- TiNb2Co2NiSi3 [Pnma]: r2SCAN meta-GGA fully quasi-harmonic mean linear thermal expansivity at T = 300 K computed with r2SCAN 7.4 ppm/°C, degree of cancellation of the positive thermal expansivity contribution by negative-γ phonon modes at T = 300 K (r2SCAN meta-GGA) 0.00 %